ordered Hf<sub>0.5</sub>Zr<sub>0.5</sub>O<sub>2</sub> [Pc, no. 7], Ta–Ga defect pair (Ta<sub>Hf</sub>–Ga<sub>Hf</sub>), polar orthorhombic phase, Hf and Zr in alternate (001) planes, charge +1, spin 1/2, about C1 symmetry, nucleus: Ta with 7 O at 1.92 to 2.27 Å, part of the defect, 4.22 Å from the atom with the most spin / r2SCAN on HSE06 geometries (remark: a lower, rearranged state exists) / atomic spin population (Voronoi partitioning) 0.000 electrons